DFT results

the reaction Al(CH3)2F* → Al(CH3)2* + F* on Mo(111) was studied in rev-vdW-DF2, where its Al-F distance in the transition state (breaking bond) equals 3.86 Å, its magnitude of the transition state's imaginary frequency (rigid slab) equals 94 cm-1, its net Bader charge on the adsorbate in the transition state equals -0.53 e and its zero-point correction to the forward barrier equals -0.02 eV. surface decomposition of AlF3* to AlF2* + F* on the Al termination of Al3Ti(110) was studied in rev-vdW-DF2, where its Al-F distance in the transition state (breaking bond) equals 3.01 Å, its magnitude of the transition state's imaginary frequency (rigid slab) equals 128 cm-1, its net Bader charge on the adsorbate in the transition state equals -1.56 e and its zero-point correction to the forward barrier equals -0.03 eV.